DFT results

zirconium tantalum molybdenum sulfide (ZrTa2MoS8) [No. 25], Mo_Ta^0 (site 1 of 2), 24-atom cell
functional: rVV10
density of states within about 0.4 eV of the Fermi energy: 0.535 states/eV per atom
spin polarisation in the vicinity of the Fermi level: -1.03 %
total spin moment per cell: 1.265 Bohr magnetons
highest spin magnetic moment among all atomic sites: 0.461 Bohr magnetons

inverse Heusler Fe2CoSi (110) surface, 7.8 Å film
functional: hybrid DFT (HSE06)
total magnetic moment per atom: 1.75 μ_B/atom